With transition-state theory on PBEsol with r²SCAN+rVV10's prefactor, we obtain for a single Pt adatom at an A step (with a square microfacet) of Ag(111) (remark: the same calculation in r2SCAN+rVV10 missed its lab check on barriers; the adatom is metastable, as it's lower once it enters or rearranges the surface; the prefactor is assumed, and may be tenfold off) a per-path rate constant for interlayer exchange down the step at 25 °C of 2e+10 s⁻¹ and a per-path rate constant for interlayer exchange down the step at 100 °C of 4.7e+10 s⁻¹.
With transition-state theory on r²SCAN+rVV10, we obtain for a single Al adatom at an A-type step on Al(111) with 50% Bi in the edge row, at every other site (remark: this method missed its lab check on barriers; the adatom is metastable, as it's lower once it enters or rearranges the surface; the added element's arrangement is assumed; the prefactor is assumed, and may be tenfold off; only a scale, as the barrier is under 3 kT) a per-path rate constant for interlayer exchange down the step at 25 °C of 2e+12 s⁻¹, a per-path rate constant for interlayer exchange down the step at 100 °C of 2.2e+12 s⁻¹, a per-path rate constant for interlayer exchange down the step at 250 °C of 2.6e+12 s⁻¹ and a per-path rate constant for interlayer exchange down the step at 400 °C of 2.8e+12 s⁻¹.
With transition-state theory on r²SCAN+rVV10, we obtain for Zn/Au(111) (single adatom, B step, triangular microfacet) (remark: this method missed its lab check on barriers; the prefactor is assumed, and may be tenfold off) a per-path rate constant for interlayer exchange down the step at 25 °C of 2.9e+10 s⁻¹ and a per-path rate constant for interlayer exchange down the step at 100 °C of 6.7e+10 s⁻¹.